With DFT-PBE, we obtain for AsClCuGa [Cc] an atomic volume of 24 Å³ per atom.
Calculations on AlGa2O6Sc [R3] with DFT-PBEsol yield a C33 of 315.1 GPa, a C44 of 87.18 GPa, a Poisson's ratio (Hill) of 0.303, an isotropic aggregate VP of 8.022 km/s, a transverse acoustic velocity vT in polycrystalline form of 4.268 km/s and a ΘD (elastic) of 662.9 K.
With r2SCAN+rVV10, we obtain for B7InN8 [Cmm2] a CBM effective mass of 0.73 mₑ.
With DFT (LDA), we obtain for LaO6Sc2Y [Cm] ((001)-plane biaxial strain: +2%) a unit-cell edge length a of 13.46 angstrom, a length of lattice vector b of 3.491 angstrom, a lattice parameter c of 6.235 angstrom, a ρ_calc of 5.342 g cm⁻³, an average nearest-neighbour interatomic distance of 2.080 angstrom and a shortest Sc–neighbor distance in the first coordination shell of 1.968 angstrom.